First-principles data

DFT (PBEsol) run on Sc2TlC in P6_3/mmc, #194 finished: room-temperature resistivity = 24.8 uOhm cm
r2SCAN+rVV10 run on LaMg2P2 in P-3m1 finished: mass per unit volume = 3.74 g/cm^3, formation energy with respect to competing phases = -19 meV/atom, cohesive energy = 4.14 eV/atom, DOS(E_F) = 0.32 per eV per atom
DFT (r2SCAN) run on VCoP2 in P-3m1, #164 finished: mass per unit volume = 5.50 g/cm^3, formation energy with respect to competing phases = 58 meV/atom, cohesive energy = 4.73 eV/atom, DOS(E_F) = 0.52 per eV per atom
r2SCAN, from the Fermi surface run on Na2NiRuAs2 in Ibam, #72 finished: average plasma frequency = 2.79 eV
a calculation of masses (PBEsol's bands fitted to HSE06's, with spin-orbit coupling) run on ZnGe2Se3 in P3m1 finished: assured electron DOS mass m_de calculated with the HSE06 hybrid functional = 1.41 m_0
rev-vdW-DF2 run on SrN in C2/m finished: net magnetic moment μ = 0.12 μ_B/atom
r2SCAN+rVV10 run on CsCu3O2 in P-3m1, #164 finished: formation energy from the elements = -0.81 eV/atom
r2SCAN+rVV10 run on SbI3Cl8 in P-1, #2 finished: mass per unit volume = 3.50 g/cm^3, formation energy with respect to competing phases = -14 meV/atom, cohesive energy = 2.07 eV/atom
rev-vdW-DF2 run on KCu2S2 in Imm2, #44 finished: formation energy from the elements = -0.54 eV/atom
r2SCAN, from the optical spectrum run on CaNiCu4 in P-6m2, #187 finished: ω_p,intra = 4.89 eV
DFT (r2SCAN) run on Mg3Sn in P63/mmc finished: α_sol (flat surface) = 24 %, localised surface plasmon Q factor (−ε_1/ε_2) for 300 nm light = 2.69, reflectivity at 300 nm = 81 %, daylight transmittance at a film thickness of 10 nm = 13 %
DFT (r2SCAN) run on Zr2TiZn in P4/mmm, #123, no spin finished: mass per unit volume = 6.28 g/cm^3, DOS(E_F) = 1.227 per eV per atom